Calculated properties

With r²SCAN+D3(BJ)-ATM, we obtain for the (010) surface plane of Sc3P2 (space group Pnma) (7.5 Å film) a work function φ of 3.4 eV.